According to r²SCAN+rVV10, neutral antisite Pd on the Se sublattice (Pd_Se) in 1T-PdSe2 (P-3m1) (27-atom cell) has an average outward displacement of the defect's nearest neighbors of -0.035 Å and a largest atomic shift in the host crystal of 0.165 Å.
According to RS-DDH, rhombohedral CsScS2 (R3m) has a calculated maximum bandgap in the neighbourhood of the Fermi energy of 3.052 eV and a calculated gap between the highest occupied and lowest unoccupied levels of 3.052 eV.
At the hybrid DFT (HSE06) level, neutral antisite Zr on the Ge sublattice (Zr_Ge) (9-fold site) in hexagonal ZrRh6Ge4 (P-6m2) (33-atom cell) shows a density of electronic states g(E) within roughly 0.4 eV on either side of the Fermi level of 0.347 states/eV per atom.
According to DFT (r2SCAN), neutral antisite S on the Sn sublattice (S_Sn) in monoclinic VSnS4 (P2/c) (24-atom cell, from the pure elements) (remark: doubtful: it includes the strain energy of another functional's geometry) has a formation enthalpy of 2.48 eV.
According to DFT (r2SCAN), tetragonal Ba5CaMg4 (P4/mmm) has an a of 4.395 Å, a c-axis length of 23.06 Å, a density of 3.071 g/cc, a nearest-neighbor distance averaged over all atoms of 3.821 Å and a shortest interatomic contact of 3.757 Å.
At the MS-PBEl level, the (101) tetragonal LaAuO surface (P4/nmm) (14.1 Å film) shows an ionization potential (IP) of 4.04 eV.
According to hybrid DFT (HSE06), monoclinic Au3InSbBi (P21/m) (remark: doubtful: it includes the strain energy of another functional's geometry) has a formation energy from the elements of -0.03 eV/atom.
According to BEEF-vdW, P incorporated on the N sublattice (P_N) (site 1 of 2) in hexagonal Zr3CN2 (P-6m2) (1 in 12) (remark: doubtful: it includes the strain energy of another functional's geometry) has a substitutional energy of 2.48 eV.
At the DFT (PBEsol) level, Ta incorporated on the Nb sublattice (Ta_Nb) in tetragonal KNaLaNbO5 (P4/nmm) (1 in 4) shows a substitutional energy of -0.51 eV.
At the DFT (r2SCAN) level, tetragonal Sc5SiSe4 (I4/m) shows a density of electronic states g(E) within roughly 0.2 eV on either side of the Fermi level of 0.485 states/eV per atom.
At the r²SCAN-L level, a neutral Sc vacancy defect (v_Sc) (site 3 of 3) in orthorhombic Sc5BiTe4 (Immm) (30-atom cell) shows a density of electronic states g(E) within roughly 0.4 eV on either side of the Fermi level of 0.705 states/eV per atom.
According to DFT (r2SCAN), SrCa3Pt2Pd (R3m) has a density of electronic states g(E) within roughly 0.4 eV on either side of the Fermi level of 0.302 states/eV per atom, a modulus of rigidity (Hill average) of 23.72 GPa, a Young's modulus (Voigt–Reuss–Hill average) of 61.71 GPa, a ΔE_mix vs. R-3m Ca4Pt2Pd and R-3m Sr4Pt2Pd of 4.080 meV per atom, a ν_VRH of 0.301 and a speed of sound (longitudinal, polycrystalline) of 3.530 km s⁻¹.